chalcopyrite silver aluminum telluride, Hf replacing Ag (Hf_Ag), 1 in every 10 substituted / RS-DDH / calculated largest gap near EF: 1.006 eV / cell spin magnetic moment: 1 μB / maximum atom-resolved spin moment: 0.982 μB [measured: undoped AgAlTe2 (chalcopyrite, I-42d): band gap = 2.35 eV]
TiAsS₄ (P2/m) / rev-vdW-DF2 / density of states within about 0.2 eV of the Fermi energy: 0.481 states/eV per atom
MgSn₂As₂(112̄0) surface (R3̄m), 6.1-Å-thick slab / HSE06 hybrid DFT / calculated direct band gap: 1.071 eV
Hf₃S₄Te₂ (P3m1), Zr replacing Hf (Zr_Hf) (site 2 of 3), 1 in every 12 substituted / DFT-LDA (remark: doubtful: it includes the strain energy of another functional's geometry) / substitution energy E_sub: 0.0 eV
Ir₂PtAl₃ (P4/mmm) / r2SCAN meta-GGA / atomic volume: 14 Å³ per atom
ZrInTe(100) surface (I4/mmm), 4.0-Å-thick slab / r2SCAN meta-GGA / mean nearest-neighbour (NN) spacing: 2.901 angstrom / extent of the slab's atomic coordinates along the surface normal: 3.523 angstrom / minimum interatomic distance: 2.884 angstrom
AgPbAsS₃ (P2₁/c), P replacing S (P_S) (3-fold site), 1 in every 12 substituted / r²SCAN+rVV10 / substitution energy E_sub: 1.7 eV
reidite (ZrSiO4) (I41/a), Au substituting for Zr, 12.5% Au / DFT (PBEsol) / cell spin magnetic moment: 1 μB / maximum atom-resolved spin moment: 0.370 μB
K₂ZrTaO₆ (Fm3̄m), Nb replacing Zr (Nb_Zr), 1 in every 4 substituted / DFT (PBEsol) / substitution energy E_sub: -0.4 eV
CdHg₅S₃Se₃ (Cm) / Stillinger-Weber (force field) / atomic volume: 26 Å³ per atom
wurtzstannite Cu₂MnGeS₄, neutral Ge on the Mn site (Ge_Mn), 32-atom host supercell / r²SCAN+rVV10 / cell spin magnetic moment: 15 μB / maximum atom-resolved spin moment: 4.284 μB
Nb8TaIr23 (P4/mmm) / DFT-LDA / density of states within about 0.4 eV of the Fermi energy: 0.488 states/eV per atom